| formula | symmetry | case | method | remark | result |
|---|---|---|---|---|---|
| Cu2InFeSe4 | I-42m | - | PBEsol+DMFT | - | long-time d-shell moment in the paramagnet (maximum over sites) 3.190 μ_B; maximum instantaneous local moment of a d shell 3.289 μ_B |
| In3Al3P2Sb4 | P3m1 | at 1.5 GPa | HISS | - | computed Eg 0.54 eV |
| HfSeH2 | R-3m | -1% biaxial strain in the (0001) plane | LDA (VWN) | - | computed direct band gap 0.712 eV |
| CsK2Bi | Fm-3m | - | PET-OMAD-S (machine-learned potential) | - | compression modulus 12 GPa |
| TiGeO4 | Pmma | 2 + 2 superlattice | GW (G0W0@PBE) | - | computed Eg 4.11 eV |
| Ga6P5As | P-4m2 | - | PET-OMAD-S (machine-learned potential) | - | ΔHf -0.38 eV atom⁻¹ |
| MgIr2Ga | P4/mmm | - | r2SCAN | - | lowest optical phonon frequency at Γ (imaginary shown as negative) 90.96 cm-1 |
| La2ScAlO6 | R-3 | - | r2SCAN+rVV10 | doubtful | average electron effective mass 2.04 mₑ |
| Pb3Be2S5 | R-3m | - | PET-OMAD-S (machine-learned potential) | - | lowest optical phonon frequency at Γ (imaginary shown as negative) -144.5 cm-1 |
| Sn3S5Te | P3m1 | - | optB88-vdW | - | ΔHf -0.38 eV atom⁻¹ |
| Zn2HgSbI3 | Pm | - | LDA | doubtful: it includes the strain energy of another functional's geometry | ΔHf -0.45 eV atom⁻¹ |
| Na2LaTlI6 | R3 | at 1 GPa | r2SCAN | - | a-axis lattice constant 8.017 Å; cell parameter along the c axis 21.97 Å; ρ 4.688 g/cm^3; mean nearest-neighbour distance 3.150 Å; minimum first-shell coordination distance d_min of Na 3.120 Å; d_max from Na to its first coordination shell 3.216 Å |
| BaSr2S3 | Immm | - | SevenNet-l3i5 (machine-learned potential) | - | compression modulus 38 GPa |
| Cu2CdTiS2Se2 | Fmm2 | on the lattice of Cu2ZnTiS2Se2 | HSE06 | - | computed direct band gap 1.770 eV |
| Ag2ZnBr4 | I-4 | on the lattice of Ag2ZnCl4 | HISS+SOC | - | computed direct band gap 3.704 eV |
| LiAl2NbO6 | R3 | - | DD-r2SCANH | - | computed Eg 6.28 eV |